First-principles data

Task: estimate the DFT (r2SCAN) result for a (110) slab of Al8 Ru1 (No. 139) (11.9 Å film).
Answer: WF 4.63 eV

Task: estimate the DFT (r2SCAN) result for the (11-20) surface of Ta2W3Mo4 (P-3m1) (6.7 Å film).
Answer: WF 4.75 eV

Task: estimate the hybrid DFT (HSE06) result for a (11-20) slab of Au2 Ga2 La1 Zn1 (No. 164) (8.8 Å film).
Answer: WF 3.96 eV

Q: What does DFT (r2SCAN) give for a (10-10) slab of Ba1 Ca6 (No. 148) (9.5 Å film)?
A: The WF is 2.71 eV.